Calculated properties

- orthorhombic (Pca2_1) ZrO2(001) ferroelectric capacitor with Mo(110) electrodes at zero bias, 8 cation planes thick, bcc Mo strained to fit the film, abrupt single-domain model, polarization counted from cubic fluorite, with 1 O added for each outermost cation at its top interface, polarized toward the top interface: LDA on r2SCAN+rVV10 geometries (remark: not checked against measurements) electric field in the film perpendicular to the interfaces (positive in the polarisation direction) 0.2 MV/cm
- monoclinic Ga2O3, Si_Ga–Ti_Ga center, charge +1, spin 1/2, on the Ga site with 4 O at a mean 1.84 Å and the Ga site with 6 O at a mean 2.00 Å, about Cs symmetry: DD-PBE0 on HSE06 geometries total net spin on gallium atoms 0.02 electrons, total net spin on oxygen atoms 0.08 electrons, total net spin on silicon atoms 0.00 electrons, total net spin on titanium atoms 0.90 electrons
- Ge:Mg (Fd-3m, [Mg] = 6.8×10²⁰ cm⁻³, 1.56% of Ge sites), periodic array of neutral dopants, at the undoped r2SCAN lattice, no spin-orbit coupling, conduction band edge taken at L: TASK on r2SCAN geometries (remark: the same calculation in HSE06 missed its lab check) absorption-edge blueshift for the pristine host with as many holes and a uniform compensating background 0.967 eV, optical mass m_opt with the acceptors replaced by host atoms and jellium at the same hole count 0.299 m_0, unscreened plasma energy of the undoped host at the same hole concentration with a jellium background 2.51 eV
- bixbyite In2O3 (Ia-3, no. 206), Te_O defect, net spin 0 μB at charge +2 and 1 μB at charge +1: HSE06 (remark: one charge is never the lowest (negative U); the host also self-traps holes; from an extrapolated curve; such barriers missed their lab check, and real ones can be far lower) nonradiative hole capture barrier in the Marcus approximation, charge state +1 before capture 0.31 eV
- Al7BN8 (Cm), interstitial Ta, an ordered alloy: G0W0 from r2SCAN + r2SCAN relaxation energies (remark: a lower state may be missing; spin-orbit coupling matters here, and is left out; less sure for a partly filled d or f shell; the host's gap may be too narrow; not converged with the cell's size; not checked against measurements) trap level Et − Ev (-/0) 3.37 eV
- (11-20) surface of wurtzite (P63mc) ZnO, with water at a chemical potential of -1.5 eV from a free molecule's energy at 0 K, lowest termination found: r2SCAN+rVV10 (remark: not checked against measurements) surface energy γ 1.35 J/m^2, areal density of H2O 0 H2O per nm²
- ZrSiO4 (I41/amd), N on O's site, net spin 0 μB at charge +1 and 1 μB at charge 0: r2SCAN (remark: one charge is never the lowest (negative U); the same atoms are lower as another defect; the spin is unsure) generalised configuration coordinate offset ΔQ between the +1 and 0 charge states 5.32 amu^½ Å, maximum atomic displacement between charge states +1 and 0 0.86 Å
- gas-phase oxidative addition IrCp(CO) + GeH4 → IrH(GeH3)Cp(CO): ωB97X-D3(BJ) ΔS of reaction at 1 bar and 298 K -157.7 J/(mol K), zero-point energy correction to the reaction enthalpy 10.7 kJ mol⁻¹
- H3PO4-assisted aqueous hydrolysis of the Si-Si bond of Si(OH)F-Si on a cage edge, in a ten-atom silicon cluster model capped with H mimicking a (100) face, 3 further explicit waters, etchant at 1 mol/L, associative path: ωB97M-V/SMD//B3LYP-D4 (remark: this method missed its lab check) G(reactant complex) − G(separated reactants) at 25 °C 9.6 kJ mol⁻¹, G_rel of the 1st intermediate (adduct, T = 25 °C, referenced to separated reactants) 81.8 kJ mol⁻¹, free energy of the Si–Si cleavage transition state TS2 at 25 °C relative to the reactants at infinite separation 83.9 kJ mol⁻¹, ΔG(IM2) relative to isolated reactants (bond cleaved, new group on central atom, T = 25 °C) 67.2 kJ mol⁻¹, ΔG‡ for H transfer via TS3 measured from the separated reactants at 25 °C 75.7 kJ mol⁻¹, product-complex free energy at 25 °C, referenced to the free reactants -69.6 kJ mol⁻¹
- formation of the [Ba(C4H4O6)(OH)(H2O)5]⁻ anion by H⁺ release from aqueous [Ba(C4H4O6)(H2O)6], ligand, in any protonation state: L-tartrate: r2SCAN-D4/SMD//B3LYP-D4 with 12 explicit outer waters (remark: the same calculation in ωB97M-V/SMD missed its lab check; the method's mean absolute error on like measurements is 2.6 log units) acid dissociation exponent at 25 °C 15.4
- fluorinated (-111)-oriented slab of monoclinic HfO2 with 18.3 × 10¹⁴ fluorine atoms per cm², ligand transfer F* + PCl3 → Cl* + PFCl2, which hands Cl to a top Hf atom (originally bonded to 5 F and 3 O), 1.31 nm² cell: r2SCAN+rVV10 (remark: not checked against measurements; other bonds change too; the product has a lower form; the starting site has a lower form; the surface is metastable, as it has a lower form) energy of the separated products relative to the separated reactants 0.98 eV, ΔE_des of the gaseous product 0.85 eV
- the reaction Ti(CH3)Cl3* → Ti(CH2)Cl3* + H* on Si-terminated C54-TiSi2(111) precovered with 5.9 I per nm², 1.36 nm² cell: r2SCAN+rVV10//rev-vdW-DF2 (remark: the same calculation in rev-vdW-DF2 missed its lab check on clean surfaces' barriers; the layer has a lower arrangement that the search missed; the surface itself rearranges) transition-state energy relative to the gas-phase reactant 1.47 eV
- a single Zn adatom at a close-packed step of Mo(110): transition-state theory on PBEsol with r2SCAN+rVV10's prefactor (remark: the same calculation in r2SCAN+rVV10 missed its lab check on barriers) hop frequency per pathway for crossing the descending step at 25 °C 12000 s⁻¹, hop frequency per pathway for crossing the descending step at 100 °C 570000 s⁻¹, hop frequency per pathway for crossing the descending step at 250 °C 4.7e+07 s⁻¹, hop frequency per pathway for crossing the descending step at 400 °C 5.4e+08 s⁻¹
- monoclinic ZrO2, space group P21/c, doped with indium (6.25% of cation sites) and containing 1.56% compensating oxygen vacancies, clamped to the polar phase's (111) plane at +2% biaxial strain, in its own lowest orientation, one quasi-random Zr30In2O63 cell: r2SCAN (remark: not checked against measurements) relative energy (polar Pca2_1 film = 0) -12.0 meV per formula unit
- GaN:Ca (P6₃mc) with [Ca] = 6.1×10²⁰ cm⁻³ (1.39% of Ga sites), periodic array of neutral dopants, at the undoped r2SCAN lattice, no spin-orbit coupling: r2SCAN (remark: not checked against measurements) calculated forbidden energy gap of the dopant-free host 2.326 eV
- argutite (GeO2), Ir_Ge defect, net spin 2 μB at charge +1 and 1 μB at charge 0: r2SCAN + one-dimensional multiphonon theory with HSE06 coupling (remark: other routes probably dominate; depends on where the coupling is taken; such values missed their lab check badly, and real capture can be far faster) σp(T = 300 K) for direct multiphonon capture of a hole at a defect of charge 0 1.4e-19 cm²
- cubic Y2O3 (Ia-3), Hf on Y's site next to interstitial O, charge -1, on the Y site with 6 O at 2.25 to 2.33 Å: r2SCAN (remark: such values missed their lab check) initial-state O 1s core-level binding energy shift relative to the pristine crystal for an atom 3.4 Å from the defect center -0.38 eV, initial-state O 1s ΔBE referenced to the defect-free host (1 atom, distance to defect center 3.5 Å, algebraic minimum over 2 nonequivalent sites at that distance) -0.55 eV, O 1s BE shift vs. defect-free bulk in the initial-state approximation (single atom 3.5 Å from the defect centre, higher-valued of 2 environments at this distance) -0.45 eV, initial-state O 1s core-level binding energy shift relative to the pristine crystal for an atom 5.0 Å from the defect center -0.40 eV, initial-state O 1s core-level binding energy shift relative to the pristine crystal for an atom 5.3 Å from the defect center -0.41 eV
- antipolar Pbca-ZrO2 with 6.25% of the host cations replaced by gallium and 1.56% of the oxygen sites left vacant to compensate, clamped to the polar phase's (001) plane at -1% biaxial strain, in its own lowest orientation, one quasi-random Zr30Ga2O63 cell: HSE06 on r2SCAN+rVV10 geometries (remark: not checked against measurements) relative energy (polar Pca2_1 film = 0) 4.8 meV per formula unit
- amorphous indium gallium zinc oxide with an atomic ratio of In:Ga:Zn = 3:1:1, O atom (bonded to 2 In and 2 Ga; 1.59 Å from the defect) at an O vacancy (charge +2; the missing O was bonded to 2 In and 1 Ga; nearest metals Ga at 1.7 Å, In at 2.1 Å, In at 2.3 Å, In at 3.2 Å and Ga at 3.3 Å): r2SCAN (remark: such values missed their lab check; a learned potential made the glass) ¹⁷O QCC (C_Q) -2.77 MHz, EFG asymmetry parameter η 0.73
- monoclinic O2Zr, Y_Zr–Y_Zr center, charge -1, spin 1/2, about C1 symmetry, nucleus: O with 2 Zr at 2.00 to 2.10 Å and 1 Y at 2.18 Å, 2.86 Å from the atom with the most spin: PBEsol on HSE06 geometries (remark: this charge is never the stable one) isotropic hyperfine parameter a for ¹⁷O -3.25 MHz, anisotropic ¹⁷O hyperfine coupling constant b (A∥ = a + 2b) -6.57 MHz, ¹⁷O NQCC 1.40 MHz, Voronoi atomic spin population ρ 0.042 electrons
- the product complex of the gas-phase ligand exchange HfH(CH3O)3 + SiH4 → HfH2(CH3O)2 + SiH3OCH3, singlet: PBE0-D3(BJ)//ωB97X-D3(BJ) (remark: not checked against measurements) H(298 K) − ΣH(free reactants, 298 K) 32.5 kJ mol⁻¹
- pristine GaN(10-10), ordered monolayer of the alcohol C10H5F17O (R-OH → RO* + H*, R = 1H,1H,2H,2H-perfluorodecyl, H* on a surface anion), 3.04 molecules per nm², 1 per cell: BEEF-vdW on rev-vdW-DF2 geometries (remark: this kind of calculation missed its lab check; such changes were mostly too negative) surface-dipole contribution to the work function change on coating (vacuum-level step, no band bending) 0.96 eV
- Ga vacancy near the interface of coherently strained Al0.25Ga0.75N on GaN(0001), 1.6 Å into the Al0.25Ga0.75N from interface 1, the Ga face, (0001), of GaN against Al0.25Ga0.75N, at a site bonded to 4 N: HSE06 (remark: one site in one model; a metastable level; the defect moves or rebonds away from this site; a broken-symmetry spin state; this method missed its lab check; includes rebonding) vertical charge transition level above the GaN VBM (charge +2 → +1) 2.51 eV, E(q = +1, geometry of q = +2) − E(q = +1, relaxed geometry) 1.66 eV, mass-weighted structural difference between the equilibrium geometries in charge states +2 and +1 10.9 amu^½ Å
- TaB2 (P6/mmm), Zr migration by the vacancy mechanism, on Ta's site, paired with a vacancy of Ta: r2SCAN (remark: not checked against measurements; the ideal crystal is unstable in this method; activation energies built on it missed their lab check) migration barrier within the (001) plane 6.31 eV, Em (3D), upper bound 9.24 eV, peak energy of the highest impurity–vacancy exchange step, measured from the most strongly bound impurity–vacancy pair 6.31 eV
- zircon-type HfO4Si, Al_Si–H_i center, charge +1, spin 1/2, about C1 symmetry, nucleus: O with 1 Al at 1.81 Å and 2 Hf at 2.20 to 2.33 Å, with the most spin: HSE06 principal component of A(¹⁷O) with the smallest absolute value 74.9 MHz, principal component of A(¹⁷O) with the second-largest magnitude 76.8 MHz, oxygen-17 hyperfine interaction tensor eigenvalue farthest from zero -298 MHz, A_iso^core(¹⁷O) 105 MHz
- organosilicate glass (SiCOH) with one methyl group to each Si (modelled as Si22C22O33H66), reaction Si-CH3 + HBr → Si-Br + CH4 of one molecule with one Si-CH3 bond, at one 1.84 Å bond picked as typical, with the attacked Si bonded to O at 1.62, O at 1.63, O at 1.63 and C at 1.84 Å, and the leaving C to 3 H and 1 Si at angles of 111°, 111° and 111° to the bond, at the transition state: r2SCAN+rVV10 (remark: the glass is a bond-switching model) partial charge of the attacked silicon from Bader analysis 3.16 e, q_Bader(leaving C) -0.40 e, atoms-in-molecules (AIM) net charge of the molecule's bromine -0.66 e, QTAIM charge of the transferred H atom 0.03 e
- Ni–ring bond cleavage on Al-terminated Ni2Al3(10-11) (Ni(cyclo[CCHCHCHCH])(CH2CHCH2)* → Ni(CH2CHCH2)* + cyclo[CCHCHCHCH]*): harmonic transition-state theory on RPBE//rev-vdW-DF2 log₁₀(k_−1/s⁻¹), reverse step, per site with θ = 1 for each reacting adsorbate, T = 300 °C 5.9
- dissociation of adsorbed SiCl2N(CH3)2 into adsorbed SiClN(CH3)2 and Cl on the Si/Ti-terminated Ti5Si3(0001) surface: harmonic transition-state theory on r2SCAN+rVV10//rev-vdW-DF2 (remark: the same calculation in rev-vdW-DF2 missed its lab check on barriers; run without spin, with rev-vdW-DF2's change with spin added; the program warned about an electronic state; the barrier may be too low, as DFT didn't follow the whole path) log10 of the forward rate constant in s⁻¹ at 200 °C 2.7, log10 of the forward rate constant in s⁻¹ at 300 °C 4.5, log10 of the forward rate constant in s⁻¹ at 400 °C 5.8, log₁₀(k_−1/s⁻¹), reverse step, per site with θ = 1 for each reacting adsorbate, T = 300 °C -6.9
- α-Al2O3 (R-3c), Zr on Al's site, net spin 1 μB at charge 0 and 2 μB at charge -1: r2SCAN (remark: such values missed their lab check) E(q = 0, Req of q = -1) − E(q = 0, Req of q = 0) 1.12 eV, Huang–Rhys factor S for relaxation in charge state 0 from the geometry of charge state -1 15, effective phonon energy ħΩ in charge state 0, along the 0/-1 configuration coordinate 64 meV, effective phonon energy ħΩ in charge state -1, along the 0/-1 configuration coordinate 63 meV, PL FWHM (0 K, hole capture, initial charge -1) 0.68 eV
- gaseous [ZnF2]2, name: zinc difluoride dimer: binary-encounter-Bethe (BEB) theory on G0W0 levels//ωB97X-D3(BJ) (remark: not checked against measurements) electron energy at the peak of the ionisation cross section 134 eV
- amorphous Ga-Zn oxide (Ga:Zn = 1:1), Ga atom (with a share of the trapped electrons; neighbours O at 1.90, 1.90 and 1.92 Å; nearest metal Zn at 2.34 Å; 1.37 Å from the defect) at an O vacancy (charge 0; the missing O was bonded to 2 Ga and 1 Zn; nearest metals Ga at 1.4 Å, Zn at 1.9 Å, Ga at 2.0 Å, Ga at 3.3 Å and Ga at 3.4 Å): r2SCAN (remark: not checked against measurements; a learned potential made the glass; with the core hole its sign may differ) Ga 1s XPS binding energy shift (initial-state approximation) referenced to the mean of all Ga sites in the defect-free film -0.48 eV, initial-state gallium 1s core-electron binding energy minus that of the same atom without the defect -0.14 eV
- amorphous In-Ga oxide (In:Ga = 3:1), O atom (of a hydroxyl; neighbours In at 2.15 Å (which has 5 O), In at 2.34 Å (6 O), In at 2.37 Å (6 O); H at 0.975 Å; 0.98 Å from the defect) at interstitial H (charge -1; as a hydroxyl; nearest metals In at 2.5 Å, In at 2.5 Å, In at 2.8 Å, In at 3.0 Å and In at 3.3 Å): r2SCAN (remark: not checked against measurements; a learned potential made the glass; it may ionize in a larger cell; metals trap two of the electrons, and in HSE06 such forms are almost never as stable as charge +1; includes a lasting rearrangement of the glass; without the cell's charged background, about 0.2 eV higher per unit of positive charge; with the core hole its sign may differ) O 1s XPS binding energy shift (initial-state approximation) referenced to the mean of all O sites in the defect-free film 0.89 eV, initial-state oxygen 1s core-electron binding energy minus that of the same atom without the defect 0.88 eV